Computed values

With r2SCAN+rVV10, we obtain for Ga2SrIBr5 (space group P2_12_12_1, no. 19) a mean atomic volume of 32.5 Å^3/atom.